Calculated properties

When Mg3TiNi4 (P4/mmm) is calculated with PET-OMat-S (machine-learned potential), the formation energy is -0.24 eV per atom.

We ran PBEsol on Rb4ZnP2 (R-3m) and found that its volume is 37.1 Å³ per atom.

We ran r²SCAN+SOC on the LaYS3 (100) surface (P21/m) (thickness t = 15.6 Å) and found that its ionization energy is 5.79 eV.

When MgMnPt2 (P4/mmm) is calculated with BLYP (remark: not the ground state), the density of states within about 0.4 eV of the Fermi level is 0.374 states/eV per atom, the spin polarisation near the Fermi level is -1.75 % and the largest spin moment on one atom is 3.785 μB.

When the (10-11) surface of Sr4In2Ga (R-3m) (14.3 Å film) is calculated with HSE06, the computed band gap is 0.00 eV.

We ran HSE06 on a Ni atom occupying a Co lattice site (next to 7 Si and 1 V) in VCo2Si3 (R3m) (site fraction 1/8) and found that its substitution energy is -0.66 eV.

We ran PBEsol+DMFT on the (0001) surface of FeCo4 (R-3m) (4.0 Å film) and found that its largest lasting moment of a d shell in the paramagnet is 2.554 μB and its largest instantaneous moment of a d shell is 2.754 μB.

We ran HSE06 on a neutral Si-on-Ge antisite in ordered Sn0.5Ge2Si0.5N4 (F-43m) (supercell of 28 atoms) and found that its computed widest gap near the Fermi level is 3.228 eV and its computed gap between filled and empty levels is 3.228 eV.

When the (100) surface of TiVGe (Pnma) (6.6 Å film) is calculated with r2SCAN, the spin polarisation near the Fermi level is 20.32 % and the largest spin moment on one atom is 2.432 μB.

We ran HISS on the Ti2GaN (11-20) surface (R3m) (thickness t = 7.4 Å) (remark: doubtful: it includes the strain energy of another functional's geometry) and found that its surface energy is 2.29 J/m².

We ran PBEsol on the Mg3WN3 (001) surface (Cmcm) (thickness t = 11.1 Å) and found that its computed band gap is 0.00 eV.

When NbMo3W2CN5 (Pm) is calculated with PBEsol, the computed band gap is 0.00 eV.

When the SrSnS2 (010) surface (P21/m) (thickness t = 10.4 Å) is calculated with PBEsol, the ionization energy is 3.83 eV.

When Cs2ThH2S4 (P-1) is calculated with r2SCAN, the computed band gap is 3.12 eV.

We ran r2SCAN on a neutral Ca monovacancy (4-fold site) in Ca3Pd2 (P4/mbm) (supercell of 30 atoms) and found that its density of states within about 0.4 eV of the Fermi level is 0.440 states/eV per atom.

When the SrZnRhSn2 (100) surface (P4/nmm) (thickness t = 9.1 Å) is calculated with WC (remark: doubtful: it includes the strain energy of another functional's geometry), the surface energy is 0.97 J/m².